Simulation summary

At the LAK on r2SCAN geometries level, an O atom (bonded to 2 In, 1 Ga and 1 Zn; 3.26 Å from the defect) (the lower in coupling of 2 such) at an O vacancy holding two H (charge +2; as one H on metal and a hydroxyl; the missing O was bonded to 1 Ga and 3 Zn; nearest metals Zn at 1.8 Å, Zn at 1.9 Å, Zn at 2.7 Å, Ga at 3.1 Å and In at 3.4 Å) in amorphous-phase InGaZnO4 (remark: such values missed their lab check; a learned potential made the glass) shows a quadrupole coupling C_Q of ¹⁷O of 2.18 MHz.